| compound | symmetry | case | theory | remark | result |
|---|---|---|---|---|---|
| the gas-phase dissociative electron attachment e⁻ + YCl2(NHMe) → YCl2 + NHMe⁻ | - | - | PBE0-D3(BJ)//ωB97X-D3(BJ) | not checked against measurements | Eth (thermochemical, 0 K) 3.61 eV |
| missing O atom near the interface of amorphous HfO2 with amorphous In2O3 | - | at a depth of 0.7 Å in amorphous HfO2 from interface 2, with 2 Hf and 2 In nearest neighbors | TASK | one site in one model; shallow levels aren't counted; a nearby site is lower; a lower state of another sort isn't counted; a lower structure may be missing | stable charge state q for any EF in the a-In2O3 gap 2 e |
| the gas-phase dissociation SeH(vinyl) → Se(vinyl) + H | - | - | r2SCAN-D4//ωB97X-D3(BJ) | not checked against measurements | energy required to break the bond at T = 0 K 3.02 eV |
| GaInZnO4 | R3m, no. 160 | Rh-for-In substitution (RhIn) | DD-RSH-CAM | a further charge may be stable | lowest stable charge state q 0.00 e |
| interface between SiO2 and Si(001) in model 2 | - | Si dangling bond (backed by three Si, a centre of the Pb family) near the interface, 1.2 Å into the Si from interface 2, total charge 0, reaction: Si-H + HF → Si-F + H2 | RPBE + transition-state theory with a kT/h prefactor | one path at one site in one model; the products have a lower arrangement; not checked against measurements | base-10 logarithm of the reverse rate constant (s⁻¹) including zero-point energy at 125 °C -8.9; base-10 logarithm of the reverse rate constant (s⁻¹) including zero-point energy at 400 °C 0.2 |
| gas-phase dissociative electron attachment e⁻ + MnMe2 → MnMe⁻ + CH3 | - | - | ωB97M-V//ωB97X-D3(BJ) | not checked against measurements | Eth (thermochemical, 0 K) 1.84 eV |
| Ti substituting for Si at the coincidence interface of C54 TiSi2(001) with Ti-terminated TiN(111) | - | a single antisite atom per 1.38 nm², 7:19 in-plane cell ratio, misoriented by 4.2°, TiN strained -3.1%/-3.6%, shortest axis taken as a and longest as c | r²SCAN | not checked against measurements; an idealized interface, with no sites tried inside the TiN; a lower, rearranged form isn't counted; may not be fully relaxed; the host has moments that may be an artifact; the interface was relaxed in a higher electronic state; the conductor would break within itself first | free-surface segregation energy from a substitutional site in bulk TiSi2 (negative if bound) (antisite atom on the TiN fracture surface) 0.10 eV |
| monoclinic P21/c HfO2 with 3.12% cation-site Mg doping and 1.56% of O sites vacant for charge compensation | - | epitaxially strained to the (111) plane of the polar phase at -1% biaxial strain, in its own lowest-energy orientation, single Hf31MgO63 SQS | r²SCAN | not checked against measurements; the monoclinic phase is strongly distorted | calculated bandgap energy (counting any defect levels) 4.52 eV |
| IrAl | Pm-3m | free-standing 3.03 nm thick (111) film, 35 atomic layers, both faces Al-terminated, 300 K, current along [1-21] | PBEsol on rescaled r2SCAN geometries | not checked against measurements | ballistic conductance divided by width (Gb/W) 11.8 G₀/nm; ballistic conductance per unit area 0.304 ×10¹⁵ S/m²; specific ballistic conductance (G/A) divided by its bulk value 0.932; conductivity relative to bulk at the same constant relaxation time 0.763 |
| Ir growth on Ir(111) by thermal ALD with alternating Ir(EtCp)(chd) and H2O pulses | - | doses: 10 Pa for 2 s then 100 Pa for 10 s, with 5 s purges, chd: 1,3-cyclohexadiene | a mean-field microkinetic model on optB88-vdW//rev-vdW-DF2 (worse than guessing on published processes) | this model missed its lab check; the model has no sink for the precursor's carbon, so any that stays limits growth; no sign that the precursor is stable | high-temperature end of the ALD window for a scan from 50 to 400 °C 400 °C |
| tetragonal ZrO2 in P42/nmc with Gd at 6.25% and Si at 3.12% of the cation sites and O vacancies at 1.56% of the O sites for charge neutrality | - | no applied stress, one SQS realization with cell contents Zr29Gd2SiO63 | HSE06 | the same calculation in r2SCAN+rVV10 missed its lab check | mean static dielectric constant at fixed strain 35.3; lowest principal clamped static permittivity ε^S 21.5; intermediate principal clamped static permittivity ε^S 41.3; maximum principal value of the clamped static dielectric tensor (constant strain) 43.1 |
| V_O defect in amorphous In-Ga-Zn oxide, In/Ga/Zn = 10/1/1 | - | - | HISS + transition-state theory with r2SCAN prefactors | a learned potential made the glass; not checked against measurements | standard deviation over samples of the activation energy of the defect's diffusivity at charge +2, 100 to 400 °C 0.09 eV |
| surface reaction CH2CHCH_ads → CH2CCH_ads + H_ads on single-crystal Cu(111) | - | - | rev-vdW-DF2 | - | TS C···H distance (bond cleavage) 1.58 Å; imaginary frequency of the transition state (magnitude, rigid slab) 1033 1/cm; Q_ads^TS (Bader, net) -0.62 e; zero-point energy correction to the forward activation energy -0.18 eV |
| wurtzite AlN | P63mc | interstitial N, charge +1, spin 1, about Cs symmetry, nucleus: Al with 4 N at 1.84 to 1.89 Å, 1.89 Å from the atom with the most spin, mean of 2 alike | HSE06 | the isotropic part lacks core polarization | smallest-magnitude principal value of the ²⁷Al hyperfine tensor 16.7 MHz; principal ²⁷Al hyperfine coupling of second-largest magnitude 17.2 MHz; largest-magnitude principal value of the ²⁷Al hyperfine tensor 30.2 MHz |
| Rh(211) (stepped surface) with Si on one top-plane Rh site | - | - | RPBE on rescaled rev-vdW-DF2 geometries | the same calculation in rev-vdW-DF2 missed its lab check on pure metals | substitution energy of Si for Rh relative to bulk Si and bulk Rh -2.12 eV; segregation energy E_seg with respect to the same type of site at a depth of 4.5 Å (negative if this site is favoured) -0.98 eV |
| hydroxylated MgO(111), with 13.1 bridging OH per nm² | - | etch step *Mg + *OH + HCl(g) → *Mg-Cl + H2O(g) (HCl turning OH into H2O), 0.91 nm² supercell | HSE06-D3(BJ)//r2SCAN+rVV10 | - | calculated energy gap Eg of the thin slab with its surface states prior to the reaction 3.80 eV; highest occupied level of the slab relative to the vacuum level before reaction -4.52 eV; vacuum-referenced lowest unoccupied eigenvalue of the slab prior to the step -0.72 eV; calculated electronic gap of the thin product slab (surface states included, no gas-phase products present) 3.87 eV; vacuum-referenced energy of the slab's highest occupied state after reaction and desorption of any volatile product -5.47 eV; vacuum-referenced energy of the slab's lowest unoccupied state after reaction and desorption of any volatile product -1.61 eV |